Ga6PtRb (space group P4/mmm, #123), (1 1 1) surface by DFT-r2SCAN → γ_surf 0.8 J m⁻²
ThTeS (space group Pnma, #62), (1 0 0) surface by DFT-r2SCAN → γ_surf 0.7 J m⁻²
Hf2TaSi2 (space group P4/mbm), (221) surface by DFT-PBEsol → γ_surf 2.6 J m⁻²
C15 Pt2Er, (2 1 1) surface by DFT-r2SCAN → γ_surf 1.7 J m⁻²
Al12C5S8 (space group I-4), (512) surface by r2SCAN+rVV10 → γ_surf 1.6 J m⁻²
SnO2 (space group Pbcn), (011) surface by DFT-r2SCAN → γ_surf 1.6 J m⁻²
Sn2Ga2Zn3SiN8 (space group Pc, #7), (1 0 0) surface by DFT-r2SCAN → γ_surf 1.7 J m⁻²
V4Li2O11 (space group C2/m, #12), (0 1 0) surface by r2SCAN+U+rVV10 → γ_surf 0.4 J m⁻²
Ni9SiTe2 (space group I4/mmm), (110) surface, no spin by DFT-r2SCAN → γ_surf 1.1 J m⁻²
HgBaO2 (space group P63/mcm, #193), (10-12) surface by r2SCAN+rVV10 → γ_surf 0.7 J m⁻²
AlCuPt4 (space group Cmmm, #65), (0 1 0) surface by DFT-r2SCAN → γ_surf 1.7 J m⁻²
In2SnBi (space group P4mm), (114) surface by r2SCAN+rVV10 → γ_surf 0.5 J m⁻²
La3Lu2Al3O12 (space group Ia-3d), (100) surface by DFT-r2SCAN (remark: may be polar) → γ_surf 2.1 J m⁻²
CrAlO3 (space group P63/mmc, #194), (21-30) surface by DFT-r2SCAN → γ_surf 2.2 J m⁻²
Al2Mg25O28 (space group C2/m, #12), (1 0 -1) surface by DFT-r2SCAN → γ_surf 1.5 J m⁻²
BaAlC (space group R-3m), (01-18) surface by r2SCAN+rVV10 → γ_surf 0.7 J m⁻²